DFT results

Q: What does r²SCAN give for Na2CuIn3 (Cm)?
A: The ΔE_f is -0.1 eV/atom.

Q: What does Boltzmann equation in r2SCAN+rVV10, with Hg's mass set to 112.4 give for Cu₂HgSe₂SiTe₂ (Fmm2, #42) (temperature: 300, mass of: Hg, mass: 112.4)?
A: The share of κ_lat due to interband phonon tunnelling at 300 K (r2SCAN, Boltzmann equation, mass substitution on one element) is 10.52 %, the r2SCAN BTE 4ph share of heat-carrying phonon scattering at T = 300 K with mass substitution on one element is 32.4 %, the mean free path Λ_50 at which the normalized cumulative κ_lat reaches 0.5 (r²SCAN BTE, one element's mass modified, T = 300 K) is 11.7 nm, the r2SCAN phonon thermal conductivity in the a direction at 300 K from Boltzmann transport theory with one element's mass artificially altered is 1.13 W/(m·K), the κ_L along b at 300 K (r2SCAN, phonon BTE, modified mass for one element) is 1.31 W/(m·K) and the c-axis lattice thermal conductivity at 300 K from the Boltzmann transport equation in r2SCAN with the atomic mass of one element altered is 0.87 W/(m·K).

Q: What does an independent-particle absorption spectrum (r2SCAN, shifted to HSE06's gap) give for O₂₅PTa₉ (I4̄, #82)?
A: The calculated optical absorption edge minus bandgap is 0.44 eV, the refractive-index anisotropy at 589 nm is 0.052 and the RI at 589 nm is 2.09.

Task: estimate the r²SCAN result for a C₂GaV₅(001) slab (Immm, #71).
Answer: surface formation energy 2.4 J/m2